DFT results

## near-interface V_O–N defect in the m-HfO2(001)/a-SiO2 stack, located in the monoclinic-phase HfO2, 1.5 Å off interface #1
HSE06 results
remark: one site in one model
net spin moment (charge state +1): 0.00 μB
length of the N atom's shortest bond, to O (charge state +1): 1.500 Å
intrinsic atomic orbital (IAO) charge of the N atom (charge state +1): -0.55 e